DFT results

A two-dimensional crystal of CdSiSeTe2 (bilayer, one layer rotated by 180°, Te directly above Te) was studied in DFT (LDA) (remark: doubtful), where its work function equals 4.84 eV. Within DFT-r2SCAN, trigonal Pb2CSn (P3m1) is found to have an energy of formation of 0.76 eV/atom. trigonal HgPbMg2Se4 (P3m1) (1:1 superlattice) was studied in DFT-PBEsol (remark: doubtful), where its hole mass (harmonic mean over directions) equals 0.269 m_e. Within MACE-MPA-0 (machine-learned potential), triclinic Ge2SiCAs4O2 (P1) (1:1 superlattice) is found to have a shear modulus (Hill average) of 17.74 GPa, a Young's modulus (Hill average) of 44.80 GPa, a highest zone-centre vibration of the computed cell of 982.6 cm⁻¹, a Poisson's ratio (Hill average) of 0.263, a longitudinal speed of sound in a polycrystal of 3.579 km/s and a transverse speed of sound in a polycrystal of 2.030 km/s.